Within DFT (PBEsol), the point defect Ni_Al⁰ in Ni4Cu3Al (space group Pmm2) (32-atom supercell, referenced to the pure elements) is found to have an E_form of 0.75 eV.